| compound | symmetry | system | functional | remark | result |
|---|---|---|---|---|---|
| zinc-blende AlAs | F-43m | O on As's site, net spin 0 μB at charge +1 and 1 μB at charge 0 | DD-r2SCAN | - | offset ΔQ of the potential energy curve minima for charge states +1 and 0 2.89 amu^½ Å; maximum atomic displacement between charge states +1 and 0 0.50 Å |
| amorphous Si3N4 terminated with 4.3 F and 4.3 NH per nm² | - | N atom (bonded to H and 2 C, and to Si of the surface; donating an H bond to N) of intact adsorbed HNMe2, coverage 0.86 per nm² | HSE06 ΔSCF on r2SCAN+rVV10 geometries | its lab check passed, but had no case like this; one small patch, and a learned potential made the glass; the surface is metastable, as it has a lower form | N 1s core ionization energy (relative to the vacuum level of the surface with no adsorbate, calibrated using one experimental peak) 405.72 eV; ΔBE(N 1s) vs. the substrate peak 2.81 eV |
| alpha-quartz SiO2 | - | complex formed by a substitutional S impurity at the O site and interstitial O, charge -1, spin 1/2, about C1 symmetry, nucleus: Si with 4 O at 1.64 to 1.77 Å and 1 S at 2.09 Å, 2.09 Å from the atom with the most spin | PBEsol on HSE06 geometries | this charge is never the stable one; the isotropic part lacks core polarization | isotropic part of the ²⁹Si hyperfine tensor 14.1 MHz; anisotropic ²⁹Si hyperfine constant b (A∥ = a + 2b) -0.90 MHz |
| WC | P-6m2 | WC-type structure, in compression along [10-10], other stresses relaxed | r2SCAN | - | dilatation ΔV/V_0 at an applied compressive strain of 12% -6.1 %; dilatation ΔV/V_0 at an applied compressive strain of 14% -6.8 % |